Q: What does LAK on r2SCAN geometries give for a Zn atom (bonded to 4 O at 1.96 to 2.05 Å) in amorphous In-Zn oxide (In:Zn = 1:5) (defect-free, quenched sample 4) (remark: such values missed their lab check; a learned potential made the glass)?
A: The ⁶⁷Zn quadrupole coupling C_Q (eQV_zz/h) is -17.1 MHz.

Task: estimate the r2SCAN with semicore states result for a Zn atom (bonded to 4 O at 1.88 to 2.39 Å) in amorphous In-Ga-Zn-O (In:Ga:Zn = 1:1:2) (defect-free, quenched sample 7) (remark: such values missed their lab check; a learned potential made the glass).
Answer: ⁶⁷Zn quadrupole coupling C_Q (eQV_zz/h) 57.8 MHz

Task: estimate the LAK on r2SCAN geometries result for a Zn atom (bonded to 4 O and 1 H; to 5 O without the defect; 2.13 Å from the defect) at interstitial H (charge -1; as H on metal; nearest metals Zn at 1.5 Å, Zn at 1.8 Å, Zn at 2.1 Å, Zn at 2.7 Å and Zn at 3.1 Å) in amorphous In-Zn-O with In:Zn = 1:3 (remark: such values missed their lab check; a learned potential made the glass; usually not the lowest form at this charge; the sign means little, as η is near 1).
Answer: ⁶⁷Zn quadrupole coupling C_Q (eQV_zz/h) 25.2 MHz

Q: What does LAK on r2SCAN geometries give for a Zn atom (bonded to 4 O; 2.12 Å from the defect) at an O vacancy (charge +2; the missing O was bonded to 4 Zn; nearest metals Zn at 2.1 Å, Zn at 2.4 Å, Zn at 2.5 Å, Zn at 2.5 Å and Zn at 3.0 Å) in amorphous Ga-Zn-O with Ga:Zn = 1:5 (remark: such values missed their lab check; a learned potential made the glass)?
A: The ⁶⁷Zn quadrupole coupling C_Q (eQV_zz/h) is -20.8 MHz.

Task: estimate the r2SCAN with semicore states result for a Zn atom (bonded to 5 O at 1.95 to 2.20 Å) in amorphous In-Ga-Zn-O (In:Ga:Zn = 3:2:1) (defect-free, quenched sample 3) (remark: such values missed their lab check; a learned potential made the glass).
Answer: ⁶⁷Zn quadrupole coupling C_Q (eQV_zz/h) -14.4 MHz

Task: estimate the LAK on r2SCAN geometries result for a Zn atom (bonded to 4 O; 2.67 Å from the defect) at an O vacancy holding two H (charge +2; as one H on metal and a hydroxyl; the missing O was bonded to 2 In and 1 Zn; nearest metals In at 1.8 Å, Zn at 2.5 Å, Zn at 2.7 Å, In at 2.8 Å and Zn at 3.2 Å) in amorphous In-Ga-Zn-O (In:Ga:Zn = 2:1:2) (remark: such values missed their lab check; a learned potential made the glass; the structure isn't a minimum in HSE06; includes a lasting rearrangement of the glass).
Answer: ⁶⁷Zn quadrupole coupling C_Q (eQV_zz/h) -18.7 MHz

Q: What does r2SCAN meta-GGA give for a Zn atom (bonded to 4 O; 2.88 Å from the defect) at an O vacancy holding one H (charge +1; as H on metal; the missing O was bonded to 3 Ga; nearest metals Ga at 1.9 Å, Ga at 2.4 Å, Ga at 2.8 Å, Zn at 2.9 Å and Zn at 3.4 Å) in amorphous Ga-Zn-O with Ga:Zn = 1:1 (remark: such values missed their lab check; a learned potential made the glass)?
A: The ⁶⁷Zn quadrupole coupling C_Q (eQV_zz/h) is 13.4 MHz and the electric field gradient asymmetry parameter is 0.36.

Q: What does LAK on r2SCAN geometries give for a Zn atom (bonded to 3 O and 1 H; to 3 O without the defect; 1.82 Å from the defect) at interstitial H (charge -1; as H on metal; nearest metals Ga at 1.6 Å, Zn at 1.8 Å, Zn at 3.0 Å, Ga at 3.4 Å and Ga at 3.4 Å) in amorphous Ga-Zn-O with Ga:Zn = 2:1 (remark: such values missed their lab check; a learned potential made the glass; usually not the lowest form at this charge)?
A: The ⁶⁷Zn quadrupole coupling C_Q (eQV_zz/h) is 27.7 MHz.